DFT results

Calculations on v_{Pt} (q = 0) (next to 5 Se and 1 Te) in monoclinic Pt4SSe4Te3 (space group Cm) (24-atom cell, μi = μi(pure element)) with BEEF-vdW (remark: doubtful: it includes the strain energy of another functional's geometry) yield a formation energy of 1.99 eV.
With SevenNet-0 (machine-learned potential), we obtain for orthorhombic CoTi3 (space group Imm2) (remark: doubtful: it relaxed to a cell whose proportions differ from the given one's by over 8%) a bulk modulus of 128 GPa.
Calculations on MgGeAs2 (space group I-42d) with r2SCAN yield a lattice constant a of 5.957 angstrom and a unit-cell parameter c of 11.10 angstrom.
Calculations on Sc_{i} (q = 0) in tetragonal Sc5As4Se (space group I4/m) (30-atom cell, μi = μi(pure element)) with PBEsol yield a formation energy of 4.30 eV.